Compound; Symmetry; System; Method; Remark; Result
tetragonal MgPd2Ga; P4/mmm; neutral gallium antisite on the magnesium site (GaMg), 32-atom cell, chemical potentials of the pure elements; PET-MAD-S 1.6 (machine-learned potential); -; defect formation energy 0.43 eV
Ti3CoPd2; P4/mmm; neutral Pd vacancy, 24-atom cell, from the pure elements; r2SCAN; doubtful: it relaxed to a cell whose proportions differ from the given one's by over 8%; defect formation energy 2.52 eV
monoclinic Mg2MnCdS2Te2; Cm; -; r2SCAN; -; volume 27.9 Å³ per atom
Sr2Cu4GaSn3; P-4m2; neutral Sn vacancy (5-fold site), 30-atom cell; rev-vdW-DF2; -; density of states within about 0.4 eV of the Fermi level 0.458 states/eV per atom
LiO; P-6m2; neutral O vacancy, 48-atom cell, O-rich; HSE06; doubtful: it includes the strain energy of another functional's geometry; defect formation energy -0.02 eV
monoclinic Pd7CuAu; Cm; -; HSE06; -; energy of formation -0.09 eV per atom
(1 0 0)-oriented tetragonal NpAu2Si2 surface; I4/mmm; film 8.3 angstroms in thickness; PBEsol; -; "density of states within about 0.2 eV of the Fermi level 1.585 states/eV per atom; spin polarisation near the Fermi level 79.71 %; largest spin moment on one atom 4.006 μB"
(1 0 0)-oriented gamma-TeO2 surface; -; film 4.3 angstroms in thickness; r2SCAN+D4; -; surface energy 0.28 J/m²
trigonal Hf3RhCo2Al3; P31m; neutral aluminum antisite on the cobalt site (AlCo), 27-site supercell; r2SCAN; -; "mean outward shift of the defect site's first shell of neighbours 0.099 Å; largest shift of a host atom 0.146 Å"
RbCrCl3; C2/c; Sb substituting for Cr (site 2 of 2), 1 in 8; MACE-MPA-0 (machine-learned potential); not the ground state; substitution energy 1.59 eV
tetragonal Hf4RhCu; P4/mmm; neutral vacant copper site (VCu), 24-atom cell, chemical potentials of the pure elements; r2SCAN+SOC; doubtful: it includes the strain energy of another functional's geometry; defect formation energy 1.46 eV
cubic Y2IrRh; Fm-3m; platinum on the iridium site (PtIr), 1/8 substitution; HSE06; -; density of states within about 0.4 eV of the Fermi level 0.320 states/eV per atom